| formula | symmetry | case | theory | remark | result |
|---|---|---|---|---|---|
| MgZn$_{7}$Se$_{8}$ | F$\bar{4}$3m | substitutional Ru impurity at the Zn site (Ru$_{Zn}$), an ordered alloy, on the 4b site with 4 Se neighbours at a mean 2.47 Å | r2SCAN | this charge state isn't settled | Bader charge on Ru for defect charge state q = 0 0.65 e |
| BiSbTe3 | P2/m | Ru on Bi's site, an ordered alloy | r2SCAN+rVV10 | - | Bader charge on Ru for defect charge state q = -1 0.08 e |